DFT results

With r2SCAN, we obtain for the recoil ejection of F from the surface of fluorinated anatase TiO2(001), with 4.7 terminal F per nm² (kick along the outward normal to the F atom, which has 1 F-Ti bond to the surface and is outermost, 1.28 nm² cell at 0 K) (remark: not checked against measurements) a frozen-atom removal energy (to take neutral F far away with every atom frozen) of 5.79 eV. With PBEsol on r²SCAN geometries, we obtain for the recoil ejection of S from the surface of S/Mo(110) at a coverage of 10.7 atoms/nm² (S knocked outward at 0° to the surface normal, no atom higher, 3 S-Mo bonds to the substrate, 0.84 nm² supercell at 0 K) (remark: the same calculation in r2SCAN missed its lab check on differences between elements' cohesive energies) a frozen-atom removal energy (to take neutral S far away with every atom frozen) of 5.96 eV. With PBEsol on r²SCAN geometries, we obtain for the recoil ejection of O from the surface of unpassivated a-InGaZnO4 (O knocked outward at 0° to the surface normal, starting 0.38 Å below the highest atom, 2 O-Ga bonds to the substrate, 1.16 nm² supercell at 0 K) (remark: not checked against measurements; a learned potential made the glass) a frozen-atom removal energy (to take neutral O far away with every atom frozen) of 6.60 eV. With PBEsol on r²SCAN geometries, we obtain for the recoil ejection of H2O from the surface of hydroxylated monoclinic HfO2(-111), with 2.3 terminal OH and 2.3 bridging OH per nm², then modified (added HCl: 0.8 per nm²) (kick along the outward normal to the group H2O as a whole, which has 1 O-Hf bond to the surface and whose O lies 0.59 Å below the highest atom, 1.31 nm² cell at 0 K) (remark: not checked against measurements) a frozen-atom removal energy (to take neutral H2O far away with every atom frozen) of 1.80 eV. With r2SCAN, we obtain for the recoil ejection of Ti from the surface of O-modified TiN(100) (N → 2 O, 11.2 per nm²), initially bare (Ti knocked outward at 0° to the surface normal, starting 0.44 Å below the highest atom, 5 Ti-O bonds to the substrate, 0.71 nm² supercell at 0 K) (remark: not checked against measurements; the free atom's calculated spin isn't the real one's) a frozen-atom removal energy (to take neutral Ti far away with every atom frozen) of 13.02 eV. Calculations on the recoil ejection of H from the surface of Si(111), with one H on each top Si atom, then modified (added H: 3.5 per nm²) (kick along the outward normal to the H atom, which has 1 H-Si bond to the surface and is outermost, 1.15 nm² cell at 0 K) with HSE06 on r²SCAN geometries (remark: the same calculation in r2SCAN missed its lab check on differences between elements' cohesive energies) yield a frozen-atom removal energy (to take neutral H far away with every atom frozen) of 3.63 eV. Calculations on the recoil ejection of F from the surface of initially bare Al(100), then modified (added F: 6.3 per nm²) (kick along the outward normal to the F atom, which has 1 F-Al bond to the surface and is outermost, 1.27 nm² cell at 0 K) with RPBE on r²SCAN geometries (remark: the same calculation in r2SCAN missed its lab check on differences between elements' cohesive energies) yield a frozen-atom removal energy (to take neutral F far away with every atom frozen) of 6.86 eV.